Computed values

HSE06-D3(BJ)//r2SCAN+rVV10 with a CCSD(T) cluster correction predicts that the etch step (*O)3SiF + FNO(g) → (*O)2SiF2 + *ONO (FNO breaking the Si-O back bond) on α-cristobalite SiO2(101) with 4.9 F per nm² (1.63 nm² cell) (remark: r2SCAN+rVV10 missed its lab check on barriers; a lower path may exist) has an activation barrier (from the adsorbed state) of 0.74 eV, a transition-state energy (relative to the separated reactants) of 0.54 eV and a reverse barrier of 0.19 eV.
DFT-r2SCAN predicts that a Ga atom (bonded to 4 O; 3.22 Å from the defect) at two interstitial H from a split H2 (charge 0; as one H on metal and a hydroxyl; the metals nearest to either H are Zn at 1.6 Å, Zn at 2.5 Å, In at 2.6 Å, In at 2.6 Å and In at 2.8 Å) in amorphous indium gallium zinc oxide with an atomic ratio of In:Ga:Zn = 1:1:2 (remark: such values missed their lab check; a learned potential made the glass) has a quadrupole coupling C_Q of ⁷¹Ga of 25.2 MHz and a field-gradient asymmetry η of 0.30.
r2SCAN+rVV10 with HSE06 band edges predicts that Bi on As's site in monoclinic As2Se3 (space group P21/c) (on the 4e site with 3 Se neighbours at a mean 2.43 Å, with the pure elements as reservoirs) (remark: not converged with the cell's size; not checked against measurements) has a formation energy with Fermi level in mid gap of -0.39 eV and a most stable charge with Fermi level in mid gap of 0.00 e.
r2SCAN+rVV10 gives a rearranged form of fluorinated α-Al2O3(1-102), with terminal F and bridging F, after adsorbing 6.6 HF per nm² (cell area 1.22 nm²) (remark: a rebuilt layer, which a real surface needn't reach) a mean Bader charge before the modification (surface Al bonded to 1 F of the added atoms) of 2.60 e, a mean Bader charge after the modification (surface Al bonded to 1 F of the added atoms) of 2.62 e, a mean length of the intact back bonds to F, O before the modification (surface Al bonded to 1 F of the added atoms) of 1.798 Å and a mean length of the intact back bonds to F, O after the modification (surface Al bonded to 1 F of the added atoms) of 1.871 Å.
harmonic transition-state theory on RPBE//rev-vdW-DF2 predicts that the reaction Ti(CH3)Cl3* + H* → TiCl3* + CH4* on Si-terminated C54-TiSi2(111) precovered with 17.6 H per nm² (1.36 nm² cell) (remark: the surface itself rearranges; the layer rearranges into a higher form than its reference, and a lower one may exist; it may split as it lands; the layer has a lower arrangement that the search missed; the barrier may be far too high, as the path may not begin at the reactant's lowest pose; the search may have missed a lower arrangement of the layer; may include a further rebuilding of the surface; may be too fast, as any rise to the separated fragments isn't counted) has a log10 of the forward rate constant in s⁻¹ (200 °C, per site at unit coverages) of 5.0, a log10 of the forward rate constant in s⁻¹ (300 °C, per site at unit coverages) of 6.6 and a log10 of the forward rate constant in s⁻¹ (400 °C, per site at unit coverages) of 7.7.
DFT-HSE06 gives an Ir atom occupying an In lattice site in monoclinic ordered In0.125Al0.875N (space group #8) (atomically ordered alloy) a distance from the Ir atom to its nearest neighbour, N (charge +2) of 1.90 Å, a displacement of the Ir atom from the lattice site (charge +2) of 0.12 Å, a distance from the Ir atom to its nearest neighbour, N (charge +1) of 1.95 Å, a displacement of the Ir atom from the lattice site (charge +1) of 0.17 Å, a distance from the Ir atom to its nearest neighbour, N (charge 0) of 2.00 Å and a displacement of the Ir atom from the lattice site (charge 0) of 0.10 Å.
r2SCAN ΔSCF on r2SCAN+rVV10 geometries predicts that a C atom (bonded to 3 H and C; one of 4 alike) of intact adsorbed Hf(NEtMe)4 on clean (10-10) surface of AlN (surface coverage 0.59 nm⁻²) (remark: not checked against measurements; partly dissociated, with a bond stretched by over 18%; at best metastable, as a reacted form is lower) has a core-level C 1s binding-energy shift (relative to C bonded to 3 H and C in gaseous Hf(NEtMe)4) of -0.22 eV, an initial-state part of the C 1s shift (relative to C bonded to 3 H and C in gaseous Hf(NEtMe)4) of 0.87 eV and a final-state (screening) part of the C 1s shift (relative to C bonded to 3 H and C in gaseous Hf(NEtMe)4) of -1.09 eV.
optB88-vdW//rev-vdW-DF2 predicts that the reaction Rh(EtCp)(CO)2* → Rh(cyclo[C(CHCH3)CHCHCHCH])(CO)2* + H* on Rh(111) precovered with 5.7 NH per nm² (1.57 nm² cell) (remark: the same calculation in rev-vdW-DF2 missed its lab check on clean surfaces' barriers) has an activation barrier from the adsorbed reactant of 0.87 eV, an energy of the transition state relative to the gas-phase reactant of -1.67 eV and an energy of the transition state less that on the clean surface, both relative to the gas of 1.13 eV.
r2SCAN+rVV10 gives the etch step CH3F(g) → CH3 (on 3 Ni) + F (on 3 Ni) (CH3F breaking its C-F bond) on Ni (111) surface, no adsorbates (cell area 0.83 nm²) a F-C distance at the transition state (a bond that the reaction breaks) of 1.93 Å and a lower bound on the transition state's imaginary frequency of 535 cm-1.
LAK with a full core hole on r2SCAN geometries predicts that an O atom (neighbours Ga at 1.87 Å (which has 4 O), Ga at 1.96 Å (5 O), Ga at 2.00 Å (4 O), Ga at 2.25 Å (5 O); 2.92 Å from the defect) at an O vacancy (charge +2; the missing O was bonded to 3 Ga; nearest metals Ga at 2.3 Å, Ga at 2.3 Å, Ga at 2.9 Å, Ga at 3.0 Å and Zn at 3.3 Å) in amorphous Ga-Zn-O with Ga:Zn = 5:1 (broadening width 1 eV, energies corrected to reproduce the experimental peak in ZnO) (remark: not checked against measurements; a learned potential made the glass; includes a lasting rearrangement of the glass) has a peak cross-section of the O K-edge absorption (1st of 2 peaks) of 1.10 Mb and a peak cross-section of the O K-edge absorption (2nd of 2 peaks) of 0.75 Mb.
HSE06 on r2SCAN geometries gives an O atom (bonded to 3 In; to 4 In without the defect; 2.67 Å from the defect) at interstitial H (charge -1; as H on metal; nearest metals In at 1.8 Å, In at 1.9 Å, In at 3.0 Å, In at 3.5 Å and Zn at 3.6 Å) in amorphous In-Zn-O with In:Zn = 5:1 (remark: such values missed their lab check; a learned potential made the glass; usually not the lowest form at this charge) a quadrupole coupling C_Q of ¹⁷O of 5.11 MHz.
HSE06 on r2SCAN geometries gives an O atom (bonded to 2 Ga and 1 Zn; to 1 Ga and 2 Zn without the defect; 3.24 Å from the defect) at interstitial H (charge -1; as a hydroxyl; nearest metals Ga at 2.3 Å, Zn at 2.6 Å, Ga at 2.6 Å, In at 2.8 Å and In at 2.8 Å) in amorphous indium gallium zinc oxide with an atomic ratio of In:Ga:Zn = 2:1:3 (remark: such values missed their lab check; a learned potential made the glass; metals trap two of the electrons, and in HSE06 such forms are almost never as stable as charge +1; includes a lasting rearrangement of the glass) a quadrupole coupling C_Q of ¹⁷O of 6.03 MHz.
DFT-r2SCAN predicts that an O atom (bonded to 3 In at 2.06 to 2.17 Å) in amorphous In-Ga-Zn oxide (In:Ga:Zn = 3:1:1) (defect-free, quenched sample 7) (remark: such values missed their lab check; a learned potential made the glass) has a quadrupole coupling C_Q of ¹⁷O of 3.04 MHz and a field-gradient asymmetry η of 0.45.
DFT-HSE06 predicts that a Sc atom occupying a Hf lattice site paired with a F atom occupying an O lattice site in polar orthorhombic hafnium oxide (space group #29) (charge -1, spin 1/2, on the O site with 3 Hf at a mean 2.10 Å, about C1 symmetry, nucleus: Hf with 7 O at 2.04 to 2.26 Å, 5.93 Å from the atom with the most spin) (remark: hardly checked against measurements for such a metal; this charge is never the stable one; the electron may be partly the host's own; the orbital term is left out, and may be large; the isotropic part lacks core polarization) has a principal ¹⁷⁷Hf hyperfine value (smallest in size) of 14.4 MHz, a principal ¹⁷⁷Hf hyperfine value (middle in size) of 14.8 MHz and a principal ¹⁷⁷Hf hyperfine value (largest in size) of 15.8 MHz.
DFT-r2SCAN gives the Sb recoil in cubic gallium antimonide (space group #216) (single 15.7 eV recoil along [0.17 -1 0.01] in a 144-atom cell at 0 K, 4-fold Ga coordination, launched 48° from the vector to a bonded neighbour, initial line of flight passing 1.8 Å from the Ga atom 4.8 Å ahead) (remark: not checked against measurements) an energy stored in the relaxed damage of 1.42 eV.
rev-vdW-DF2 predicts that the reaction Sc(acac)3(g) + SiHCl3(g) → ScSi(s) + 9/2 C2H2(g) + 6 CO(g) + 5 H2(g) + 3 HCl(g) (acac: acetylacetonate) (remark: this method missed its lab check, putting depositions too far uphill) has an electronic reaction energy of 27.18 eV, a reaction free energy with each gas at 1 bar (200 °C) of 13.51 eV, a reaction free energy with each gas at 1 bar (300 °C) of 11.11 eV and a reaction free energy with each gas at 1 bar (400 °C) of 8.69 eV.
HSE06 on r2SCAN+rVV10 geometries predicts that wurtzite AlN alloyed with Zn and Ge at 16.7% and 16.7% of the cation sites, respectively (zero stress, single Al32Zn8Ge8N48 SQS, lowest-energy unconstrained switching path found, 48 f.u. reversed) (remark: not checked against measurements) has a switching barrier of 81.6 meV per formula unit.
ωB97M-V//ωB97X-D3(BJ) gives the ligand-exchange pathway from Ti(CH3)Br3 + Al(CH3)3 to Ti(CH3)2Br2 + Al(CH3)2Br in the gas phase a Eckart tunneling factor at the highest transition state (100 °C) of 1, a Eckart tunneling factor at the highest transition state (200 °C) of 1, a Eckart tunneling factor at the highest transition state (300 °C) of 1 and a Eckart tunneling factor at the highest transition state (400 °C) of 1.
r2SCAN+rVV10 predicts that GeH4 on θ = 0.5 ML O (threefold hollows, 2×1) on W(110) (0.88 intact molecules per nm²) (remark: at best metastable, as a reacted form is lower in r2SCAN+rVV10) has a net Bader charge on the adsorbate of 0.05 e and a work function change on adsorption of -0.53 eV.
HSE06 on r2SCAN geometries predicts that an O atom (bonded to 4 Zn at 1.93 to 2.03 Å) in amorphous In-Zn-O with In:Zn = 1:2 (quenched structure 7, no defects) (remark: such values missed their lab check; a learned potential made the glass) has a quadrupole coupling C_Q of ¹⁷O of -2.78 MHz.
r2SCAN+rVV10 predicts that acetylacetone (enol) adsorbed on bare anatase TiO2(001) (coverage 0.78 per nm², reacted: split into C5H7O2 (on O and Ti) and H (on O), 1 O-H bond opened) (remark: the real surface's reconstruction is left out; the surface is metastable, as it has a lower form; other products may be lower) has a reactive adsorption energy from the gas (negative if exothermic) of -3.17 eV.
rev-vdW-DF2 gives the reaction 7/2 [Al(N(CH3)2)3]2(g) + ZrI4(g) → ZrAl3(s) + 4 Al(N(CH3)2)2I(g) + 13 CH3NCH2(g) + 13/2 H2(g) (remark: this method missed its lab check, putting depositions too far uphill) an electronic reaction energy of 24.50 eV, a reaction free energy with each gas at 1 bar (200 °C) of 7.31 eV, a reaction free energy with each gas at 1 bar (300 °C) of 4.25 eV and a reaction free energy with each gas at 1 bar (400 °C) of 1.19 eV.
optB88-vdW//rev-vdW-DF2 predicts that the reaction RuCl4* → RuCl3* + Cl* on Ru/Si-terminated CsCl-type RuSi(110) precovered with 16.5 Ru per nm² (0.97 nm² cell) (remark: the same calculation in rev-vdW-DF2 missed its lab check on clean surfaces' barriers; the program warned about an electronic state; an adsorbed state may be short-lived; it may split as it lands) has an activation barrier from the adsorbed reactant of 0.06 eV.
PBEsol + Landauer transport predicts that Ag solute at the bcc Mo Σ3 (110) twist boundary (occupying Mo lattice sites, 4.75 solutes per nm²) (remark: the same calculation in r2SCAN missed its lab check on pure metals' clean boundaries; may not be converged) has a specific resistance added to the clean boundary's of 0.253 fΩ m², a specific resistance of 0.994 fΩ m², a mean electron reflection probability of 54.4 % and a Landauer conductance per area of 0.5467 ×10¹⁵ S/m².